[rev-vdW-DF2] CH2NH adsorbed on Al-terminated γ-TiAl(110) (remark: this method missed its lab check): adsorption energy (negative if bound) = -1.64 eV, formation energy (against CH4(g), NH3(g) and H2(g)) = 0.77 eV
[PBEsol] SrTiO3 with the perovskite structure, (111) film at -3% biaxial strain, space group C2/m (remark: not checked against measurements): strain energy relative to the stress-free cell = 116.0 meV per formula unit, mean in-plane stress (positive if tensile) = -11.3 GPa
[r2SCAN with HSE06 band edges] sapphire (Al2O3), Rh-for-Al substitution (Rh_Al), with the pure elements as reservoirs (remark: not checked against measurements): formation energy with Fermi level in mid gap = 6.64 eV, most stable charge with Fermi level in mid gap = 0.00 e
[r2SCAN+rVV10] Y adatom on free-standing monolayer 2H-MoS2 (remark: such values missed their lab check): transition level above valence band (+2/+1) = 0.23 eV, transition level below conduction band (+2/+1) = 1.54 eV, transition level relative to the vacuum level (+2/+1) = -5.93 eV
[rev-vdW-DF2] octafluorocyclobutane adsorbed on bare θ-TaN(0001), ending in Ta, coverage 1.12 per nm², reacted: split into C4F6 (unbound) and 2 × F (on Ta), 2 C-F bonds opened (remark: the same calculation in r2SCAN+rVV10 missed its lab check; the surface is metastable, as it has a lower form; other products may be lower): reactive adsorption energy from the gas (negative if exothermic) = -4.72 eV
[rev-vdW-DF2 on r2SCAN+rVV10 geometries] borophosphosilicate glass with three B and two P to 14 Si (modelled as Si28B6P4O75), one NH3 molecule (remark: not checked against measurements; the glass is a bond-switching model; in some cells a structure isn't fully relaxed): solution energy at the lowest site (from the free gas, negative if bound, median over 5 cells) = -0.99 eV
[rev-vdW-DF2] hydroxylated MgO(111), with 13.1 bridging OH per nm², band of the O-H stretch of weakly hydrogen-bonded OH bonded to three Mg (3 modes per cell) at the reacting site after the step O-H* + SiMe3(NMe2) → O-SiMe3* + HNMe2, 0.9 nm² cell (remark: such values missed their lab check in r2SCAN+rVV10; the product may have lower forms): harmonic wavenumber (intensity-weighted mean) = 3814 cm-1
[r2SCAN+rVV10] bare Ru(0001), reaction HfI4 → HfI3* + I* at a full inhibitor layer of pyridine (bound by pyridine → pyridine*; 2.5 per nm²), 1.57 nm² cell (remark: not checked against measurements; the inhibitors move aside, over an unknown barrier): reaction energy (from the separated reactants to the adsorbed products) = -1.76 eV
[r²SCAN] missing O atom near the interface of amorphous Al2O3 with amorphous In3GaZn2O8, 0.4 Å into the amorphous In3GaZn2O8 from interface 1, total charge 0, reaction: the O vacancy + H2 → 2 H on its cations (remark: one path at one site in one model; not checked against measurements): forward barrier = 0.74 eV, reverse barrier = 1.29 eV, reaction energy (final less initial state) = -0.54 eV
[rev-vdW-DF2//r2SCAN+rVV10] pristine Cu(111), reaction Hf(NMe2)4 → C8H23HfN4* + H* (by C-H scission; Hf(NMe2)4 = tetrakis(dimethylamido)hafnium) at a full inhibitor layer of hexanethiol (bound by HexSH → C6H13S* + ½ H2; 6.1 per nm²), 1.48 nm² cell (remark: not checked against measurements; a surface atom is drawn up, over an unknown barrier; an inhibitor lifts off the surface, over an unknown barrier; from a constrained structure, not a true saddle; includes a rearrangement of the surface): transition-state energy (relative to the separated reactants) = 3.32 eV, activation barrier (from the adsorbed state) = 3.71 eV
[HSE06 on r2SCAN geometries] amorphous InGaZnO4 with a low mass density of 5.24 g cm⁻³, H atom (neighbours Ga at 1.69 Å (which has 4 O), Ga at 1.85 Å (4 O); nearest O at 2.60 and 2.79 Å) at an O vacancy holding two H (charge +2; as one H on metal and a hydroxyl; the missing O was bonded to 2 Ga and 1 Zn; nearest metals Ga at 1.9 Å, Ga at 1.9 Å, Zn at 2.6 Å, In at 3.6 Å and Ga at 3.8 Å) (remark: such values missed their lab check, which had only other elements; a learned potential made the glass): quadrupole coupling C_Q of ²H = 0.076 MHz, field-gradient asymmetry η = 0.10
[LC-ωPBE-D3(BJ)/SMD//B3LYP-D4] the aqueous cleavage of the Si-Si bond of SiH2(OH)-SiF3 (a cluster model of silicon) by water, 3 further explicit waters, in pure water, associative path (remark: this method missed its lab check; in ωB97M-V/SMD it lies below a neighboring minimum, so is no barrier from that side): Gibbs energy of the second transition state relative to the separated reactants (H transfer, 25 °C) = 45.5 kJ/mol, Gibbs energy of the third transition state relative to the separated reactants (Si-Si breaks, 25 °C) = 61.7 kJ/mol, Gibbs energy of the fourth transition state relative to the separated reactants (2 H transfers, 25 °C) = 34.9 kJ/mol
[ωB97M-V//ωB97X-D3(BJ)] dissociative electron ionisation of an isolated SiHCl molecule into SiH⁺, atomic chlorine and 2 outgoing electrons (remark: not checked against measurements): thermochemical threshold energy at 0 K = 12.24 eV
[BEEF-vdW on rescaled rev-vdW-DF2 geometries] Ti in place of one Si atom 5.0 Å below the Ni/Si-terminated NiSi(010) surface, axes b < a < c (remark: the same calculation in rev-vdW-DF2 missed its lab check on pure metals): substitution energy (Ti taken from solid Ti, Si returned to solid Si) = 0.73 eV
[RPBE//rev-vdW-DF2] Hf(NH2)I4* → Hf(HI)(NH)I3* on Hf/N-terminated HfN(100) (remark: the program warned about an electronic state): activation barrier from the adsorbed reactant = 1.53 eV
[transition-state theory on optB88-vdW//r2SCAN+rVV10] monoclinic ZrO2(-111), hydroxylated (4.5 bridging OH per nm²), reaction O-H* + MoO2Cl2 → O-MoO2Cl* + HCl at a full inhibitor layer of butanethiol (bound by BuSH + OH* → C4H9S* + H2O; 3.0 per nm²), less one molecule per cell,, 1.33 nm² cell, gas at 10 Pa (remark: not checked against measurements; from a constrained structure, not a true saddle; the products lie above the transition state; the separated products may be too high; with estimated vibrations): log10 of the net rate per site in s⁻¹, ignoring competing reactions (250 °C) = 0.9, log10 of the net rate per site in s⁻¹, ignoring competing reactions (400 °C) = 3.7, log10 of the net rate per site in s⁻¹, ignoring competing reactions (550 °C) = 3.7